Calculations on a defect pair of carbon at the nitrogen position and carbon at the nitrogen position in zinc-blende boron nitride (charge +1, spin 1/2, about C2v symmetry, nucleus: B with 2 N at 1.51 Å and 2 C at 1.59 Å, 1.59 Å from the atom with the most spin) with PBEsol on HSE06 geometries yield a ¹¹B isotropic HFCC of -1.23 MHz, a dipolar hyperfine coupling T of ¹¹B (A∥ = a_iso + 2T) of -0.37 MHz, a nuclear quadrupole coupling constant of ¹¹B of 0.66 MHz and a ∫(ρ↑ − ρ↓) dV over the atom's Voronoi cell of 0.007 electrons.
With HSE06 (relaxed in HSE06), we obtain for interstitial H in non-crystalline In-La oxide of metal ratio In:La = 5:1 (remark: a learned potential made the glass; not checked against measurements) an inter-site standard deviation of the lowest single-step proton migration barrier between O atoms, charge +1 of 0.31 eV and a site-to-site variation (standard deviation) of the lowest single-step migration energy, H moving among metals at charge -1 of 0.19 eV.
Calculations on the bond-breaking step CH3OH* → CH3* + OH* on Rh(111) with a pre-adsorbed (EtCp) layer of 1.9 nm⁻² (1.57 nm² surface supercell) with harmonic transition-state theory on optB88-vdW//rev-vdW-DF2 (remark: the same calculation in rev-vdW-DF2 missed its lab check on clean surfaces' barriers) yield a log10 of the forward rate coefficient in s⁻¹ at 200 °C of -9.2, a log10 of the forward rate coefficient in s⁻¹ at 300 °C of -5.5, a log10 of the forward rate coefficient in s⁻¹ at 400 °C of -2.8, a log10 of the reverse reaction rate per site in s⁻¹ at unit coverages and 300 °C of -6.2 and a decadic logarithm of the reactive sticking coefficient at 300 °C in the absence of blocking by the layer of -15.2.
Calculations on silicon on the molybdenum site in tetragonal moly disilicide (I4/mmm) with DFT (r2SCAN) yield a relaxation volume in a 300-site supercell of 2.8 Å³ and a Bader charge of the Si antisite atom of -0.02 e.
With PBEsol ΔSCF on r²SCAN geometries, we obtain for an O atom (bonded to 2 Al at 1.80 to 1.95 Å and 1 Ta at 2.12 Å; 1.9 Å into the amorphous Al2O3 from the electrode's outer plane) in a stack of amorphous Al2O3 between TaN(001) electrodes (remark: atoms' shifts narrowly missed their lab check; one small model of the interface; the stack has a lower, rebuilt form; the shift's zero is unsure by a few tenths of an eV) an O 1s core-level shift with respect to the mean binding energy in a-Al2O3 3–5.5 Å from the metal of -1.02 eV, an initial-state shift of the oxygen 1s binding energy from its average in the amorphous Al2O3 at distances of 3 to 5.5 Å from the metal of -0.30 eV and a final-state (relaxation) component of the O 1s chemical shift referenced to the mean peak position in amorphous Al2O3 at 3 to 5.5 Å from the metal of -0.72 eV.
Calculations on a Ga atom (bonded to 4 O; 3.86 Å from the defect) at an O vacancy (charge +2; the missing O was bonded to 1 In and 2 Ga; nearest metals Ga at 2.0 Å, In at 2.0 Å, Ga at 3.0 Å, Ga at 3.1 Å and Ga at 3.5 Å) in amorphous 2:3:1 indium-gallium-zinc oxide with HSE06 on r²SCAN geometries (remark: such values missed their lab check; a learned potential made the glass) yield a ⁷¹Ga quadrupole coupling constant (C_Q) of 27.8 MHz.
Calculations on the reaction Al(C2H5)Cl* → AlCl* + C2H5* on Al/Ru-terminated RuAl(110) with harmonic transition-state theory on optB88-vdW//rev-vdW-DF2 (remark: the same calculation in rev-vdW-DF2 missed its lab check on barriers; an earlier saddle may be higher) yield a log10 of the forward rate coefficient in s⁻¹ at 200 °C of 9.0, a log10 of the forward rate coefficient in s⁻¹ at 300 °C of 9.6, a log10 of the forward rate coefficient in s⁻¹ at 400 °C of 10.0 and a log10 of the reverse reaction rate per site in s⁻¹ at unit coverages and 300 °C of 9.1.
With DFT-PBEsol, we obtain for an isolated W adatom on Mg(0001) (remark: the same calculation in r2SCAN+rVV10 missed its lab check on metal adatoms; the adatom is metastable, as it's lower once it enters or rearranges the surface) an E_b of the adatom relative to the free atom (negative = bound) of -2.781 eV.
With DFT-PBEsol, we obtain for Mo diffusion along the (21-31) twin boundary in hcp Ru (remark: the same calculation in r2SCAN missed its lab check) a total activation energy for diffusion along [-12-1-3] of 3.13 eV, an activation energy including any defect formation (in the plane, perpendicular to [-12-1-3]) of 3.53 eV, a change in diffusion activation energy from bulk to boundary (direction of lowest activation energy) of -2.42 eV and a difference between grain-boundary and bulk activation energies plus segregation energy (lowest-barrier direction) of -2.75 eV.
With DFT (r2SCAN), we obtain for an O atom (bonded to 2 In and 1 Ga; 2.77 Å from the defect) at an O vacancy holding one H (charge +1; as H on metal; the missing O was bonded to 3 Ga; nearest metals Ga at 2.0 Å, Ga at 2.1 Å, Ga at 2.2 Å, In at 3.5 Å and In at 3.7 Å) in amorphous In-Ga oxide (In:Ga = 1:5) (remark: not checked against measurements; a learned potential made the glass; without the cell's charged background, about 0.2 eV higher per unit of positive charge; with the core hole its sign may differ) an initial-state O 1s core-level binding energy shift relative to the O average in the defect-free film of -0.69 eV and an initial-state O 1s core-level shift (CLS) from the same atom's binding energy in the pristine structure of 0.23 eV.
With DFT-PBEsol, we obtain for the band of the torsion of OH bonded to Al (6 modes per cell) on AlN(10-10) with all Al on-top sites singly occupied by OH and all N on-top sites by H (0.9 nm² supercell) (remark: not checked against measurements; less sure, as it couples to atoms that were held) an integrated IR absorption intensity per cell, polarised along the surface normal of 0.1 km/mol.
With hybrid DFT (HSE06), we obtain for a Si atom (bonded to 1 H at 1.46 Å, 2 O at 1.62 to 1.65 Å and 1 N at 1.72 Å; bonded to the added H; 1.8 Å into the amorphous SiO2 from the interface at the Si face (0001) of 4H-SiC) at an O vacancy with added 2 H (charge 0; 1.3 Å into the amorphous SiO2 from the interface at the Si face (0001) of 4H-SiC) in a stack of 4H-SiC substrate with its polar faces covered by nitrided SiO2 (remark: one small model of the interface) an IAO partial charge on Si in the ground state of 1.46 e.
With optB88-vdW//rev-vdW-DF2, we obtain for Ni(iPr-dad)2 adsorbed on Ni/Si-terminated NiSi(111) precovered with 3.9 I per nm² (1.54 nm² cell, iPr-dad: 1,4-diisopropyl-1,4-diazabutadiene) (remark: the same calculation in rev-vdW-DF2 missed its lab check on clean surfaces) an energy of adsorption (negative = exothermic) of -1.56 eV.
Calculations on a surface O atom (bonded to Si, and to V of the adsorbate; 0.3 Å below the adsorbate-free surface's top heavy atom) beside the adsorbed product of the step O-VO(OiPr)2* → O-VHO(OiPr)* + Me2C=O (earlier: VO(OiPr)3 binds at O-H and loses OiPr as iPrOH) on α-cristobalite SiO2(101) surface with 4.9 single silanol groups per nm² (adsorbed at an areal density of 0.61/nm²) with PBEsol ΔSCF on r²SCAN+rVV10 geometries (remark: its lab check passed, but had no case like this; the product may have lower forms) yield a binding energy E_b of the oxygen 1s level with respect to the vacuum level of the surface without adsorbates (calibrated to one measured line) of 537.32 eV and an O 1s BE shift from the substrate signal of -0.62 eV.
Calculations on interstitial O in the subsurface of Si-terminated TaSi2(10-12) (adsorbate density 9.8 O nm⁻² (10/cell), lowest-energy position of the weakest-bound atom for depths from 2.15 to 4.3 Å, remaining adsorbates on the surface) with BEEF-vdW on rescaled rev-vdW-DF2 geometries (remark: the same calculation in rev-vdW-DF2 missed its lab check on pure metals; reference state: metastable, as a structure with one of the layer's atoms under the surface lies lower) yield an energy relative to adsorbed O of 3.01 eV.
Calculations on the Ga knock-on in ordered In0.5Ga0.5As (CuAu-ordered zinc blende, 4 As nearest neighbours, 144-atom supercell at 0 K, recoil along [0.79 -1 -0.08], 30° from the nearest bond direction, impact parameter 0.6 Å to the Ga atom 4.1 Å ahead, single trajectory, 13.1 eV recoil energy) with r²SCAN molecular dynamics yield a number of surviving As vacancies of 0.00, a number of surviving Ga vacancies of 1, a number of surviving In vacancies of 0.00, a final count of defect atoms (interstitials + shifted atoms + antisites) of 1, a like-atom replacement count of 0.00 and a distance between the initial and final positions of the primary knock-on atom (PKA) of 4.9 Å.